Calculated properties

Crystal & Symmetry & Case & Functional & Remark & Result \\
\hline
rhombohedral Er1 K1 S2 & R3̄m, no. 166 & mobile electrons & r2SCAN+SOC & - & Seebeck coefficient α for a doping density of 1e+18/cm³ at room temperature -535 uV/K; Seebeck coefficient α for a doping density of 1e+19/cm³ at room temperature -338 uV/K; Seebeck coefficient α for a doping density of 1e+20/cm³ at room temperature -156 uV/K; Seebeck coefficient α for a doping density of 1e+21/cm³ at room temperature -43 uV/K \\
trigonal Bi2 Fe1 O6 & P321, no. 150 & - & r2SCAN+U & has imaginary modes & frequency of the most unstable phonon mode -126 cm⁻¹ \\
CoPtF6 & P-31c & at 300 K & r2SCAN+U & - & lattice contribution to the thermal conductivity parallel to a 5.5 W/m·K; LTC along the b-axis 5.5 W/m·K; lattice part of the thermal conductivity along c 7.7 W/m·K \\
monoclinic Mn1 S2 Sc2 Se2 & Cm, no. 8 & - & r²SCAN & - & rms displacement of Mn along the a axis at 298 K 0.108 Å; rms displacement of Mn along the b axis at 298 K 0.120 Å; rms thermal displacement of Mn atoms parallel to c at 298 K 0.120 Å; rms displacement of Sc along the a axis at 298 K 0.092 Å; rms displacement of Sc along the b axis at 298 K 0.087 Å; rms thermal displacement of Sc atoms parallel to c at 298 K 0.085 Å \\
tetragonal Cu2 S4 Ti1 Zn1 & I4̄2m, no. 121 & - & HSE06+SOC & - & S (undoped, 900 K) -217 uV/K \\
tetragonal Ag1 Cd2 Ga1 Te4 & I4̄2m, no. 121 & - & HSE06+SOC & - & a-axis electrical conductivity per relaxation time σ/τ of the undoped material at 600 K 3e-05 ×10¹⁸ per Ω m s; a-axis electrical conductivity per relaxation time σ/τ of the undoped material at 900 K 0.0026 ×10¹⁸ per Ω m s; intrinsic electrical conductivity in the c direction divided by the relaxation time at 600 K 3.1e-05 ×10¹⁸ per Ω m s; intrinsic electrical conductivity in the c direction divided by the relaxation time at 900 K 0.0026 ×10¹⁸ per Ω m s \\
rhombohedral Ba3 Mg1 S6 U1 & R3̄c, no. 167 & - & r2SCAN+rVV10 & - & rms thermal displacement of S atoms parallel to c at 298 K 0.090 Å; √⟨u_⊥c²⟩ of S at 298 K 0.098 Å \\
triclinic C1 Ge1 O7 Y2 & P1̄, no. 2 & mobile electrons & r2SCAN+SOC & - & Seebeck coefficient α for a doping density of 1e+18/cm³ at 600 K -539 uV/K; Seebeck coefficient α for a doping density of 1e+19/cm³ at 600 K -343 uV/K; Seebeck coefficient α for a doping density of 1e+20/cm³ at 600 K -166 uV/K; Seebeck coefficient α for a doping density of 1e+21/cm³ at 600 K -70 uV/K \\
rhombohedral La3 Rh2 & R3̄, no. 148 & - & r²SCAN & - & net magnetization 0.017 T; spin polarization at the Fermi level 11 % \\
rhombohedral Hf1 La2 O6 Sr1 & R3, no. 146 & absolute temperature 300 K & r²SCAN & - & phonon thermal conductivity in the a direction inside one 100 nm grain 3.1 W/m·K; κ_L ∥ b (within one 100 nm grain) 3.1 W/m·K; lattice thermal conductivity κ_L of an individual 100 nm crystallite along the c axis 2.2 W/m·K \\
tetragonal Cu1 Ga5 S8 & P4̄2m, no. 111 & - & r²SCAN & - & ω_max 405 cm⁻¹; ω_LO,max at Γ 398 cm⁻¹; arithmetic mean of the phonon frequencies 226 cm⁻¹; Θ_D from the first moment of the phonon DOS 434 K; widest phononic band gap 11 cm⁻¹; phonon zero-point energy E_ZP 42.1 meV/atom \\
orthorhombic Ba1 Se4 Y2 & Pnma, no. 62 & absolute temperature 300 K & r2SCAN+rVV10 & - & median v_g (heat carriers, lowest-κ direction) 1.4 km/s; τ_median of heat carriers along the axis of smallest κ 14 ps \\
TlGaCl4 & Pnma & - & r2SCAN+rVV10 & - & formation energy per atom -1.41 eV/atom \\
HgZn3Se4 & Pmn21 & at 300 K & r2SCAN+rVV10 & - & phonon thermal conductivity in the a direction inside one 100 nm grain 1.7 W/m·K; κ_L ∥ b (within one 100 nm grain) 1.3 W/m·K; lattice thermal conductivity κ_L of an individual 100 nm crystallite along the c axis 1.6 W/m·K \\
double perovskite Nd₂CoMnO₆ & - & - & r2SCAN+U & - & rms displacement of Nd along the a axis at 298 K 0.069 Å; rms displacement of Nd along the b axis at 298 K 0.070 Å; rms thermal displacement of Nd atoms parallel to c at 298 K 0.068 Å; rms displacement of Co along the a axis at 298 K 0.062 Å; rms displacement of Co along the b axis at 298 K 0.064 Å; rms thermal displacement of Co atoms parallel to c at 298 K 0.064 Å \\
6H-perovskite Ba₃CaSb₂O₉ & - & - & r²SCAN & - & ν of the strongest IR band 317 cm⁻¹; band strength A of the most intense IR absorption 1235 km/mol; ΣI_IR 9518 km/mol; frequency of the highest polar LO mode 759 cm⁻¹ \\